DFT results

DFT (LDA) predicts that a (11-20) film of LuB2 (about 10 Å thick, with Sc for the outermost Lu) has a vacuum work function of 3.95 eV.
DFT (LDA) predicts that a neutral W vacancy (next to 6 Te) in WSeTe in P-6m2 (24-atom cell) has a calculated energy gap between occupied and unoccupied states of 0.000 eV.
DFT-PBEsol gives a (001)-oriented film of MgCuAl2 (roughly 7 Å in thickness, outermost Al sites occupied by Zn) a nearest-neighbor distance averaged over all atoms of 2.500 Å, a vertical height h between the lowest and highest atoms of 5.780 Å and a nearest-neighbor distance between a substituted site and the rest of the film of 2.427 Å.
DFT (r2SCAN) gives a (100)-oriented ordered Sn0.5Si0.5O2 surface in #113 (9.1 Å thick layer) an ionization potential of 7.71 eV.
DFT-PBEsol predicts that Si_Ga (site 2 of 3) in a sheet of gallium telluride (GaTe) (dopant: Si, 8.33%) (remark: doubtful) has a vacuum work function of 3.56 eV.
rVV10 predicts that neutral V_Sb (site 1 of 2) in GeSb2S2Te2 in #160 (supercell of 28 atoms) (remark: doubtful) has a net μ_spin per cell of 0.225 μ_B and a maximum local spin moment of 0.035 μ_B.
DFT-PBE gives a sheet of In3Al2GaSe6 (remark: doubtful) an ionization potential of 5.66 eV.
DFT (r2SCAN) predicts that a neutral Nb vacancy in VNbO4 in I41md (36-atom cell) has an average outward breathing displacement of the defect's nearest neighbours of 0.166 Å and a maximum host-atom displacement of 0.306 Å.
PET-OMAD-S (machine-learned potential) gives the (110) surface of InN in F-43m (3.5 Å film) an E_surf of 1.23 J/m².
DFT-PBE predicts that a (110)-oriented ordered AlP0.5As0.5 surface in #31 (10.2 Å thick layer) has an ionization potential of 5.34 eV.
DFT (LDA) predicts that ordered PtGe0.5Si0.5 in #6 has a D(E) averaged from about 0.4 eV below to about 0.4 eV above EF of 0.270 states/eV per atom.
HSE06@PBE predicts that the (100) surface of GeSiO4 in Cmmm (9.2 Å film) has a calculated Eg^dir of 4.234 eV.
DFT (LDA) gives a (010)-oriented ordered Mg0.5Zn0.5O surface in #65 (7.7 Å thick layer) a vacuum work function of 5.26 eV.
DFT (r2SCAN) gives the (11-20) surface of α-NaFeO2 in R-3m (4.6 Å film) (remark: not the ground state) a CBM depth below vacuum of 3.52 eV.
DFT-PBEsol gives a (010)-oriented M'-lutetium tantalate surface (16.2 Å thick layer) an E_surf of 0.73 J/m².
DFT-PBEsol gives ordered Al0.5In0.5GaO3 in #146 an effective mass of electrons of 0.25 m_e.